DFT results

[r2SCAN+rVV10] (100)-oriented Ga₂SbAs surface in Pna2₁, No. 33 (remark: on (100), with the saddle 0.02 eV below the gas): activation energy for H₂O dissociation from the gas phase (this run's DFT functional) = 0.00 eV